With PBEsol+DMFT, we obtain for tetragonal TiZnIn$_{2}$ (No. 123) a largest long-lived d-shell local moment in the paramagnetic state of 0.165 μB, a max. d-shell μ$_{inst}$ of 1.709 μB and a mass enhancement m*/m of 1.195. Calculations on Pd9InSn2 (P-3m1) with rev-vdW-DF2 (remark: doubtful: it includes the strain energy of another functional's geometry) yield an energy relative to the composition-weighted average of Pd$_{3}$Sn and Pd$_{3}$In in their Pm-3m forms of 2.188 meV/atom. Calculations on tetragonal ordered LiBeP$_{0.5}$Sb$_{0.5}$ (No. 99) with M06-2X yield a computed direct band gap of 3.318 eV. With MVS, we obtain for K3H2F (I4/mmm) a computed band gap of 4.82 eV. Calculations on monoclinic Zr$_{2}$TaMo$_{3}$ (No. 10) with HSE06 (remark: doubtful: it includes the strain energy of another functional's geometry) yield an E$_{f}$ of 0.12 eV/atom. With PBEsol, we obtain for BaNbBiO₆ (#149) a bulk modulus B of 79 GPa. With PBEsol, we obtain for orthorhombic ordered Hf$_{0.5}$Zr$_{1.5}$CN (No. 65) an E$_{f}$ of -1.49 eV/atom. Calculations on LaZrBiO₆ (#149) with TASK yield a computed band gap of 3.09 eV.